DFT results

Formula; Space group; Functional; Mean atomic volume [Å^3/atom]
Co₂Fe₇Lu₃; R3̄m; r2SCAN; 14.9
SrCaTi2O6; Cmcm; r2SCAN+rVV10; 11.5
CuMn₂O₈P₂; P1̄; r2SCAN+U; 11.8
ordered ScIn₁.₅Al₀.₅; Cmmm; r2SCAN; 21.4
Ag₆Cl₁₂Cr; R3̄; r2SCAN; 23.4
BiCa₂O₆Sc; P2₁/c; r2SCAN+rVV10; 12.7
ordered BeTe₀.₇₅Se₀.₂₅; I4̄2m; r2SCAN+rVV10; 21.0
Zn4Sn2O7(O3); Imm2; r2SCAN; 15.8
LaMn₄Si₄Y; P4/mmm; r2SCAN; 17.7
As₂Cd; I4₁22; r2SCAN+D4; 25.0
luzonite-type InGa3P4; P-43m; r2SCANh; 21.4
Ge₂Te₃; C2; r2SCAN; 36.0